First-principles data

AgScSe2 (space group P-3m1); HSE; calculated minimum direct band gap 2.26 eV; ρ 5.88 g/cm3; energy above the convex hull of competing phases 7 meV/atom [experiment: AgScSe2 (orthorhombic, AgErSe2 type, P212121): density = 5.33 g/cm³ (X-ray density)]
pyrochlore La2Hf2O7 (space group Fd-3m); HSE; calculated minimum direct band gap 5.98 eV
Be4Si11H21 (space group P-1); HSE; calculated minimum direct band gap 3.35 eV
BeIBr (space group Pna21); HSE06+D3; calculated minimum direct band gap 5.47 eV; ρ 4.04 g/cm3; energy above the convex hull of competing phases 20 meV/atom